DFT results

With GGA-PBEsol, we obtain for rutile TiO2 with 1 Ca for Ti and 1 O vacancy in 12 formula units (lowest arrangement found, stress-free, space group P1, the ideal rutile cell's axes a ≤ b, single domain at 0 K and fixed strain) (remark: the same calculation in r2SCAN+rVV10 missed its lab check; the rutile cell is partly reconstructed; the rutile cell can't hold a distortion that may lower it; a very soft mode makes the permittivity uncertain along one axis; functionals disagree on whether it's polar; the cell is polar, so this may be a frozen ferroelectric's response; undoped rutile TiO2 comes out much too soft) an average static permittivity ⟨ε_s⟩ of 160, an a-axis static dielectric constant of 135, a static relative permittivity along the b axis of 111 and a static k value in the c direction of 233.